α-cristobalite SiO2(101) at a single-silanol coverage of 4.9 groups/nm², etch step (*O)2(*S)SiF + HF(g) → (*O)2SiF2 + *SH (HF breaking the Si-S back bond; S in place of one of the site's O neighbours), 1.63 nm² slab model / r²SCAN+rVV10 (remark: charges from the smooth valence density) / sum of the Bader charges of the atoms from the gas phase at the TS: -0.30 e / overall Bader (AIM) charge on the atoms of gas-phase origin with the products adsorbed on the surface: -0.87 e